| Compound | Space group | Case | Method | Remark | Result |
|---|---|---|---|---|---|
| O2 molecule at an interstitial site in amorphous InGaZnO with an In:Ga:Zn ratio of 1:2:1 | - | adjacent to a void, where the charge 0 state is a triplet O2 molecule with no metal bound to either O | HSE06 | a learned potential made the glass; not checked against measurements, and a related check on crystals missed; one site in one model | effective U of the defect 0.36 eV |
| amorphous InGaZnO_x (In/Ga/Zn molar ratio 3/1/1) | - | In atom (neighbours O at 2.09, 2.10, 2.16, 2.17 and 2.17 Å; nearest metal In at 3.22 Å; 2.23 Å from the defect) at an O vacancy (charge +1; the missing O was bonded to 2 In and 1 Ga; nearest metals Ga at 1.9 Å, In at 2.2 Å, In at 2.6 Å, In at 3.5 Å and In at 3.7 Å) | HSE06 on r²SCAN geometries | not checked against measurements; a learned potential made the glass; it may ionize in a larger cell; this method's Ga and In couplings were 30 to 70% too small in two measured radicals; the isotropic part lacks core polarization; this form is never the stable one in HSE06 | A_iso(¹¹⁵In) 251 MHz; weakest principal hyperfine coupling to the indium-115 nucleus 241 MHz; principal hyperfine parameter Aii of ¹¹⁵In (second largest in magnitude) 242 MHz; ¹¹⁵In hyperfine interaction along the principal axis of strongest coupling 270 MHz |
| oxygen vacancy (V_O) close to the interface between amorphous HfO2 and amorphous InGa3Zn2O8 | - | 1.7 Å into the amorphous InGa3Zn2O8 from interface 2, total charge +1, reaction: H in the O vacancy → the vacancy + H on a nearby anion | HSE06 | one path at one site in one model; more than one step, with one saddle converged; not checked against measurements | barrier for the forward reaction 1.21 eV; backward barrier 1.56 eV |
| the gas-phase reaction In(OtBu)3 + NH3 → In(NH2)(OtBu)2 + tBuOH | - | - | r²SCAN-D4//PBE0-D3(BJ) | not checked against measurements | ΔrH(298 K) 31.9 kJ/mol |
| amorphous InGaZnO_x (In/Ga/Zn molar ratio 1/3/2) | - | In atom (bonded to 5 O; 3.45 Å from the defect) at an O vacancy (charge +2; the missing O was bonded to 1 In and 2 Ga; nearest metals Ga at 2.2 Å, In at 2.6 Å, Ga at 3.0 Å, Zn at 3.4 Å and In at 3.5 Å) | HSE06 on r²SCAN geometries | such values missed their lab check, which had only other elements; a learned potential made the glass; includes a lasting rearrangement of the glass | C_Q(¹¹⁵In) 254 MHz |
| gas-phase dissociative ionization e⁻ + ZnMe2(PH3) → ZnMe2⁺ + PH3 + 2 e⁻ | - | - | CCSD(T)//ωB97X-D3(BJ) | not checked against measurements | thermodynamic threshold energy at 0 K 9.07 eV |
| anatase TiO2 with 2 Al for Ti and 2 interstitial Li in 8 formula units | - | lowest arrangement found, stress-free | LDA | the same calculation in r2SCAN+rVV10 missed its lab check; these methods wrongly put other TiO2 phases below rutile | energy with the rutile phase taken as zero -93.0 meV per formula unit |
| CH3C(N)NC(CH2)CHO* → CH3C(N)NC(CH2)CO* + H* on Cu(111) | - | - | harmonic transition-state theory on RPBE//rev-vdW-DF2 | - | log10 of the forward rate coefficient in s⁻¹ at 200 °C 3.7; log10 of the forward rate coefficient in s⁻¹ at 300 °C 5.4; log10 of the forward rate coefficient in s⁻¹ at 400 °C 6.6; log10 of the reverse rate coefficient in s⁻¹ per surface site at 300 °C, for unit coverages of the reacting species 8.3 |
| InGaZnO4 with an amorphous structure | - | In atom (neighbours O at 2.09, 2.10, 2.14, 2.15 and 2.20 Å; nearest metal In at 3.23 Å; 2.67 Å from the defect) at interstitial H (charge 0; as H on metal; nearest metals Zn at 1.9 Å, In at 2.7 Å, Ga at 2.9 Å, Ga at 3.2 Å and In at 3.2 Å) | HSE06 on r²SCAN geometries | a learned potential made the glass; the structure isn't a minimum in HSE06; this form is never the stable one in HSE06 | site-projected s spin magnetisation (PAW sphere) -0.003 electrons; l = 1 projected spin population in the atom's PAW augmentation sphere -0.002 electrons; d component of the site-projected spin magnetisation (PAW sphere) 0.003 electrons |
| F⁺ fragment ion production via e⁻ + CH2FCN → CH2CN + F⁺ + 2e⁻ in the gas phase | - | parent molecule: fluoroacetonitrile | ωB97M-V//ωB97X-D3(BJ) | - | thermodynamic threshold energy at 0 K 21.64 eV |
| Ir(111), with a quarter layer of O in fcc hollows (2×2) | - | surface O atom (bonded to Ir, and to C and Ga of the adsorbate; 1.0 Å above the adsorbate-free surface's top heavy atom) beside reacted GaEt3 (split into C2H5Ga (on Ir and O), C2H5 (on O) and C2H5 (on Ir)), coverage 0.98 per nm² | RPBE ΔSCF on r²SCAN+rVV10 geometries | its lab check passed, but had no case like this; other products may be lower | binding energy of the O 1s photoemission line (zero at the Fermi level, calibrated using one measured line) 530.64 eV |
| gaseous Et2S2 | - | name: diethyl disulfide | CCSD(T)//ωB97X-D3(BJ) | - | vertical ionisation energy (VIE) 8.75 eV; adiabatic IP 7.89 eV; EA_ad 0.20 eV |
| dissociative electron capture by gaseous SeI3 to give SeI2⁻ and atomic iodine | - | - | ωB97M-V//ωB97X-D3(BJ) | not checked against measurements | thermodynamic threshold energy at 0 K -2.28 eV |
| thermal ALD of RuSi on Ru/Si-terminated CsCl-type RuSi(110) from Ru(dmbd)(CO)3, then SiHCl3, then H2 | - | doses: 10 Pa for 2 s then 100 Pa for 10 s then 100 Pa for 10 s, with 5 s purges, dmbd: 2,3-dimethylbutadiene | a mean-field microkinetic model on rev-vdW-DF2 (worse than guessing on published processes) | this model missed its lab check; growth from the precursor alone may be false; the model has no sink for the precursor's carbon, so any that stays limits growth; some by-products' volatility is assumed; no growth of RuSi, with solid SiO2 favoured; that may be false, as this functional puts deposition too far uphill | net Ru gain per ALD cycle at a substrate temperature of 100 °C 0.00 atoms/nm²; net Si gain per ALD cycle at a substrate temperature of 100 °C 0.00 atoms/nm² |
| gas-phase dissociative ionization e⁻ + Ga(CH2Ph)Cl2 → GaCl2⁺ + CH2Ph + 2 e⁻ | - | - | r²SCAN-D4//ωB97X-D3(BJ) | not checked against measurements | thermodynamic threshold energy at 0 K 10.67 eV |
| polar orthorhombic (Pca21) Hf0.5Zr0.5O2 with Ba on 3.12% of the cation sites and compensating vacancies on 1.56% of the O sites | - | (111) film at -2% biaxial strain, one quasi-random Zr16Hf15BaO63 cell, single domain, axis 1 the long one and 3 along the polarization as counted from fluorite | PBEsol | not checked against measurements | elastic constant C44 86 GPa; elastic constant C55 90 GPa; elastic constant C66 121 GPa |
| clean TiN(100) | - | bis(ethylcyclopentadienyl)ruthenium adsorbed on a full inhibitor layer of isopropanol (bound by iPrOH → C3H7O* + ½ H2; 5.0 per nm²), less one molecule per cell,, 1.78 nm² surface unit cell, gas-phase pressure of 10 Pa | transition-state theory on rev-vdW-DF2//r²SCAN+rVV10 | not checked against measurements; with estimated vibrations | log10 of the equilibrium fractional coverage by the intact molecule at 250 °C, ignoring reactions -8.6 |
| gas-phase dissociation Sc(vinyl)Cl2 → Sc(vinyl)Cl + Cl | - | - | r²SCAN-D4//ωB97X-D3(BJ) | not checked against measurements | bond strength (BDE, 0 K) 5.34 eV |
| free-standing (001) slab of tetragonal (P42/nmc) HfO2 with 6 cation layers | - | hkl for a 3.6 × 3.6 × 5.2 Å cell, ε_biax = -3%, bare | HSE06 on r²SCAN+rVV10 geometries | not checked against measurements; the k-mesh can miss a band edge | ionisation potential averaged over the two faces 8.83 eV; electron affinity referenced to the mean vacuum level of the two surfaces 3.17 eV; computed energy gap (counting any surface states) 5.66 eV |
| MoOCl4* → MoOCl3* + Cl* on Mo(110) | - | - | r²SCAN+rVV10//rev-vdW-DF2 | this method puts whole depositions too far uphill | ΔE of reaction with adsorbates at infinite separation -1.11 eV |
| clean Pt(111) | - | MoCl5 adsorbed on a full inhibitor layer of acetylacetone (enol) (bound by Hacac → C5H7O2* + ½ H2; 2.4 per nm²), less one molecule per cell,, 1.67 nm² of surface per supercell | r²SCAN+rVV10 | - | shortest Cl–Pt distance between the molecule and the surface (Cl in the molecule, Pt in the surface) 2.41 angstrom; shortest Mo–Pt distance between the molecule and the surface (Mo in the molecule, Pt in the surface) 2.51 angstrom; elevation of the precursor's Mo above the highest non-hydrogen atom of the undisturbed layer -1.0 angstrom; Bader net charge of the adsorbate -0.70 e |
| reaction Ru(CH3C(CH2)CHC(CH2)CH2)(EtCp)* → Ru(EtCp)* + CH3C(CH2)CHC(CH2)CH2* on Ru(10-15) | - | - | harmonic transition-state theory on r²SCAN+rVV10//rev-vdW-DF2 | the same calculation in rev-vdW-DF2 missed its lab check on barriers | log10 of the forward rate coefficient in s⁻¹ at 200 °C 11.3; log10 of the forward rate coefficient in s⁻¹ at 300 °C 11.6; log10 of the forward rate coefficient in s⁻¹ at 400 °C 11.8; log10 of the reverse rate coefficient in s⁻¹ per surface site at 300 °C, for unit coverages of the reacting species -1.0 |
| otherwise H-terminated 1 ML Ge on Si(001)-(2×1) | - | reaction Cl* + H* → HCl(g) (recombinative desorption) with one atom from each of two neighbouring top atoms that aren't dimerised (GeH-Cl and GeH-H), slab model with a 2.36 nm² lateral cell | ωB97M-V//r²SCAN+rVV10 | not checked against measurements | ΔE to the non-interacting products (reaction energy) 0.50 eV |
| amorphous indium gallium zinc oxide (In:Ga:Zn = 5:1:6 in atomic ratio) with interstitial oxygen | - | site hosting a peroxo group at defect charge 0, one O having Zn and In neighbors at 2.04 and 2.22 Å respectively, its partner three In at 2.36, 2.44 and 2.47 Å | DD-PBE0 | a learned potential made the glass; not checked against measurements, and a related check on crystals missed; one site in one model; includes a lasting rearrangement of the glass | charge-state transition level (0/2-) under the CBM 1.09 eV; charge-state transition level (0/2-) referenced to the VBM 1.88 eV |
| tetragonal titanium nitride (Ti2N) | P42/mnm | diffusion of interstitial fluorine, highest saddle point along the three-dimensional migration path, F adjacent to 4 Ti and 3 N | r2SCAN | - | lower vibrational energy ħω of F perpendicular to the migration path (host atoms fixed) 71 meV; upper local-mode energy ħω_⊥ of fluorine transverse to the path (frozen host) 84 meV |
| amorphous InGaZnO_x (In/Ga/Zn molar ratio 2/1/3) | - | In atom (bonded to 6 O; 3.05 Å from the defect) at interstitial H (charge -1; as H on metal; nearest metals Zn at 1.7 Å, In at 2.0 Å, Zn at 3.0 Å, In at 3.0 Å and Zn at 3.5 Å) | LAK on r²SCAN geometries | such values missed their lab check, which had only other elements; a learned potential made the glass; usually not the lowest form at this charge | C_Q(¹¹⁵In) -311 MHz |
| amorphous InGaZnO_x (In/Ga/Zn molar ratio 3/2/1) | - | O atom (bonded to 3 In; 2.83 Å from the defect) at an O vacancy holding one H (charge +1; as H on metal; the missing O was bonded to 3 In and 1 Ga; nearest metals In at 1.9 Å, In at 2.2 Å, In at 2.6 Å, Ga at 2.7 Å and In at 3.8 Å) | r2SCAN | not checked against measurements; a learned potential made the glass; without the cell's charged background, about 0.2 eV higher per unit of positive charge; with the core hole its sign may differ | initial-state oxygen 1s core-electron binding energy minus its mean value in the film without defects -0.18 eV; change in the atom's initial-state O 1s binding energy on introducing the defect 0.14 eV |
| reaction Zr(Cp)* → Zr(cyclo[CCHCHCHCH])* + H* on Si-terminated ZrSi2(021) (axes c < a < b) | - | - | harmonic transition-state theory on optB88-vdW//rev-vdW-DF2 | the same calculation in rev-vdW-DF2 missed its lab check on barriers | log10 of the forward rate coefficient in s⁻¹ at 200 °C -6.0; log10 of the forward rate coefficient in s⁻¹ at 300 °C -2.9; log10 of the forward rate coefficient in s⁻¹ at 400 °C -0.6; log10 of the reverse rate coefficient in s⁻¹ per surface site at 300 °C, for unit coverages of the reacting species 0.6 |
| Σ77 (645)[11-2] symmetric tilt grain boundary in fcc Rh | - | - | PBEsol | not checked against measurements | interfacial work of separation 3.97 J m⁻² |
| surface dissociation step SiClF2* + * → SiF2* + Cl* on Co/Si-terminated CoSi(100) | - | - | harmonic transition-state theory on RPBE//rev-vdW-DF2 | - | log10 of the forward rate coefficient in s⁻¹ at 200 °C 11.7; log10 of the forward rate coefficient in s⁻¹ at 300 °C 11.9; log10 of the forward rate coefficient in s⁻¹ at 400 °C 12.1; log10 of the reverse rate coefficient in s⁻¹ per surface site at 300 °C, for unit coverages of the reacting species 12.3 |
| amorphous Al2O3 with 7.2 OH per nm², carrying the product of O-H* + Mo(NMe2)4 → O-Mo(NMe2)3* + HNMe2 | - | reaction Mo(NMe2)3* + H2 → MoH(NMe2)2* + HNMe2, 1.11 nm² cell | r²SCAN+rVV10 | not checked against measurements; a structure isn't fully relaxed; one patch of a glass that a learned potential made; the precursor's own reaction is doubtful; the slab has a lower form | energy of the separated products relative to the separated reactants 0.81 eV |
| (010)-oriented freestanding β-Ga2O3 (C2/m) film 10 cation layers thick | - | hkl for a 12.2 × 3.0 × 5.8 Å cell, ε_biax = +2%, bare | r²SCAN on r²SCAN+rVV10 geometries | not checked against measurements | surface energy σ (mean of both faces, relative to the equally strained crystal) 1.50 J m⁻²; energy relative to the bulk β (C2/m) phase without strain 354.7 meV per cation; energy of the equally strained crystal that it was cut from relative to the bulk β (C2/m) phase without strain 18.1 meV per cation; absolute difference in E_vac between the top and bottom surfaces 0.00 eV |